PBEsol+DMFT run on rhombohedral BiAlO3 in R3c, Ni atom occupying a Bi lattice site, 1 out of 8 finished: long-time d-shell moment in the paramagnet (maximum over sites) = 1.842 μB, maximum instantaneous local moment of a d shell = 1.883 μB
PBEsol+DMFT run on TaNi6In in P4/mmm, neutral In antisite on the Ta site, 32-atom host supercell finished: long-time d-shell moment in the paramagnet (maximum over sites) = 0.105 μB, maximum instantaneous local moment of a d shell = 1.018 μB
PBEsol+DMFT run on MnNiV2O7 in C2 (remark: not the ground state) finished: long-time d-shell moment in the paramagnet (maximum over sites) = 4.770 μB, maximum instantaneous local moment of a d shell = 4.795 μB
PBEsol+DMFT run on (110) Fe5O8 surface in C2/m, 4.8-Å-thick slab finished: long-time d-shell moment in the paramagnet (maximum over sites) = 4.722 μB, maximum instantaneous local moment of a d shell = 4.748 μB
PBEsol+DMFT run on MgCrIn5 in P4/mmm, Mn substituting for Cr, 1 in 4 finished: long-time d-shell moment in the paramagnet (maximum over sites) = 3.880 μB, maximum instantaneous local moment of a d shell = 4.034 μB
PBEsol+DMFT run on Mn2Pd3Cu in P4/mmm (remark: not the ground state) finished: long-time d-shell moment in the paramagnet (maximum over sites) = 4.032 μB, maximum instantaneous local moment of a d shell = 4.109 μB
PBEsol+DMFT run on Cs2MnBr6 in Fm-3m, (110) surface, 11.2 Å film finished: long-time d-shell moment in the paramagnet (maximum over sites) = 3.441 μB, maximum instantaneous local moment of a d shell = 3.640 μB
PBEsol+DMFT run on Rh2CoAl3 in P4/mmm finished: long-time d-shell moment in the paramagnet (maximum over sites) = 0.256 μB, maximum instantaneous local moment of a d shell = 1.354 μB
PBEsol+DMFT run on Hf2Pd2Te7Cl in P-3m1, intermediate defect pair finished: long-time d-shell moment in the paramagnet (maximum over sites) = 0.245 μB, maximum instantaneous local moment of a d shell = 0.870 μB
PBEsol+DMFT run on WMo2S6 in Cm finished: long-time d-shell moment in the paramagnet (maximum over sites) = 0.021 μB, maximum instantaneous local moment of a d shell = 1.722 μB
PBEsol+DMFT run on (11-20) VMoN2 surface in P-6m2, 4.2-Å-thick slab finished: long-time d-shell moment in the paramagnet (maximum over sites) = 0.324 μB, maximum instantaneous local moment of a d shell = 1.776 μB, mass enhancement factor = 1.288
PBEsol+DMFT run on Sc2IrCo in Fm-3m finished: long-time d-shell moment in the paramagnet (maximum over sites) = 0.383 μB, maximum instantaneous local moment of a d shell = 1.461 μB